layered hexagonal ZnO doped with 4.17 cat% Be, held flat, relaxed lattice parameters and positions (zero stress), one Zn46Be2O48 SQS, no configurational averaging | r²SCAN (remark: not checked against measurements) | lattice constant a: 3.380 Å | lattice constant c: 4.513 Å
Mo((CH3)3CN)2(N(CH3)2)2 adsorbed on Mo/N-terminated β-Mo2N(001) | detailed balance with unit sticking on rev-vdW-DF2 (remark: this method missed its lab check on binding energies) | log10 of the desorption rate constant in s⁻¹ (200 °C): -33.1 | log10 of the desorption rate constant in s⁻¹ (300 °C): -23.0 | log10 of the desorption rate constant in s⁻¹ (400 °C): -15.9
amorphous SiO2 with 4.1 OH per nm², reaction O-[C3H9Si]* + Hf(OiPr)4 → O-Hf(OiPr)3* + [C3H9Si]OiPr (Hf(OiPr)4 = tetraisopropoxohafnium) at a full inhibitor layer of (dimethylamino)trimethylsilane (bound by SiMe3(NMe2) + H* → SiC3H9* + C2H7N; 2.8 per nm²), 1.45 nm² cell | optB88-vdW//r²SCAN+rVV10 (remark: not checked against measurements; an unconfirmed saddle; one patch of a glass that a learned potential made; the slab has a lower form) | transition-state energy (relative to the separated reactants): 0.89 eV | activation barrier (from the adsorbed state): 2.08 eV
amorphous Si3N4 with 4.3 NH2 and 4.3 NH per nm² versus amorphous SiO2 with 4.1 OH per nm², initial uptake of HfCl4 after the inhibitor butanal (100 Pa; a layer with a one-molecule gap in each cell wherever it stays), precursor at 10 Pa | transition-state theory on ωB97M-V//r²SCAN+rVV10 (no better than guessing on published processes) (remark: r2SCAN+rVV10 missed its lab check on sticking probabilities; first steps on ideal surfaces, not a film's selectivity; one patch of a glass that a learned potential made; the slab has a lower form; this approach missed its lab check on selectivity) | log10 of the uptake rate on Si3N4 over that on SiO2 (150 °C): 0.0 | log10 of the uptake rate on Si3N4 over that on SiO2 (250 °C): 0.0 | log10 of the uptake rate on Si3N4 over that on SiO2 (350 °C): 0.0
Σ3 (55-4)/(-1-18)[1-10] asymmetric tilt grain boundary in fcc Al | PBEsol (remark: not checked against measurements) | work of separation: 1.75 J/m²
gas-phase dissociative ionization e⁻ + SiH3(iBu) → SiH2(iBu) + H⁺ + 2 e⁻ | PBE0-D3(BJ)//ωB97X-D3(BJ) (remark: not checked against measurements) | thermochemical threshold energy at 0 K: 17.34 eV
AlCl3 adsorbed on bare α-MoO3(010), coverage 0.77 per nm², intact | r²SCAN+rVV10 (remark: not checked against measurements; counts from the monomer, though the vapour can be largely dimers) | adsorption energy (negative if bound): -1.10 eV
tetragonal Nb4N3 (I4/mmm, #139), aluminum interstitial | PBEsol on r²SCAN geometries (remark: not checked against measurements) | solution energy (against bulk Al): 4.77 eV